Computed values

Ru substituting for Fe in FeCo3B2 (Fmm2) (1 in 6) was studied in SevenNet-0 (machine-learned potential), where its substitutional energy equals 0.58 eV.

Within MACE-MPA-0 (machine-learned potential), an In substitutional on Pt (In_Pt) in SnPtSe₄ (No. 74) (1/4 substitution) is found to have a substitutional energy of -0.08 eV.

Within PBEsol, Pd substituting for Ni in IrCo2NiAl4 (P4/mmm) (1 in 4) is found to have a substitutional energy of -0.27 eV.

A Sc substitutional on Y (Sc_Y) in sodium yttrium tetrafluoride (NaYF₄) (No. 166) (1/4 substitution) was studied in r2SCAN (remark: doubtful: it includes the strain energy of another functional's geometry), where its substitutional energy equals 0.92 eV.

An I substitutional on S (I_S) in ordered CdS₀.₅Se₀.₅ (No. 123) (1/8 substitution) was studied in r²SCAN+SOC (remark: doubtful: it includes the strain energy of another functional's geometry), where its substitutional energy equals 0.56 eV.

An As substitutional on Se (As_Se) (next to 2 Ge and 1 Sn) in ordered Sn₀.₂₅Ge₀.₇₅S₀.₂₅Se₀.₇₅ (No. 6) (1/12 substitution) was studied in MACE-MPA-0 (machine-learned potential) (remark: doubtful: it includes the strain energy of another functional's geometry), where its substitutional energy equals 1.03 eV.

Within PBE, a Sb substitutional on Mo (Sb_Mo) in TaMoO₄ (No. 187) (1/4 substitution) (remark: doubtful: it includes the strain energy of another functional's geometry) is found to have a substitutional energy of 5.57 eV.

C substituting for N (site 1 of 2) in BN (P-6m2) (1 in 18) was studied in rev-vdW-DF2, where its substitutional energy equals 4.42 eV.

Within PBEsol, a Pd substitutional on Au (Pd_Au) in A15 Zr₃Au (1/8 substitution) is found to have a substitutional energy of 0.33 eV.

A Sb substitutional on W (Sb_W) in ordered W₀.₅Mo₀.₅S₁.₅Te₀.₅ (No. 156) (1/4 substitution) was studied in PET-OMat-S+D3(BJ) (machine-learned potential), where its substitutional energy equals 4.49 eV.

N substituting for O in MgZnO2 (R-3m) (1 in 14) was studied in SevenNet-l3i5 (machine-learned potential), where its substitutional energy equals 4.40 eV.

An O substitutional on N (O_N) in niobium(III) nitride (NbN) (No. 164) (1/18 substitution) was studied in PBEsol, where its substitutional energy equals -1.45 eV.